Simulation summary

We ran r²SCAN on monoclinic Co2Ni3PtSn6 (space group Pm, no. 6) and found that its Sn-site bond distance averaged over the first neighbor shell is 2.825 Å. When monoclinic Sn6CSe2 (space group C2/m, no. 12) is calculated with PBEsol, the Sn-site bond distance averaged over the first neighbor shell is 2.718 Å. When monoclinic BaSn2O5 (space group C2/m, no. 12) is calculated with r²SCAN, the Sn-site bond distance averaged over the first neighbor shell is 2.098 Å. When monoclinic Sn5Se2I6 (space group C2/m, no. 12) is calculated with r2SCAN+rVV10, the Sn-site bond distance averaged over the first neighbor shell is 2.955 Å. We ran r²SCAN on monoclinic Sn7Si2C3 (space group Cm, no. 8) and found that its Sn-site bond distance averaged over the first neighbor shell is 2.410 Å. When Fe7Sn7F34 (space group C2/m) is calculated with HSE06 (remark: not the ground state), the Sn-site bond distance averaged over the first neighbor shell is 2.566 Å. We ran r²SCAN on monoclinic Sn2Cd3SeTe4 (space group Cm, no. 8) and found that its Sn-site bond distance averaged over the first neighbor shell is 3.143 Å. We ran HSE06 on monoclinic CaSn2O5 (space group C2/c, no. 15) and found that its Sn-site bond distance averaged over the first neighbor shell is 2.011 Å. We ran r²SCAN on monoclinic Sc3Au2Zn2Sn2 (space group Cm, no. 8) and found that its Sn-site bond distance averaged over the first neighbor shell is 2.978 Å. When monoclinic AgCu2Sn5 (space group Cm, no. 8) is calculated with r²SCAN, the Sn-site bond distance averaged over the first neighbor shell is 3.356 Å. We ran r²SCAN on monoclinic SrCaPd2Sn4Si2 (space group C2, no. 5) and found that its Sn-site bond distance averaged over the first neighbor shell is 2.835 Å. When monoclinic Ru7Sn3 (space group C2/m, no. 12) is calculated with r²SCAN, the Sn-site bond distance averaged over the first neighbor shell is 2.878 Å. When monoclinic Sn4Ga2S (space group C2/m, no. 12) is calculated with r²SCAN, the Sn-site bond distance averaged over the first neighbor shell is 2.826 Å.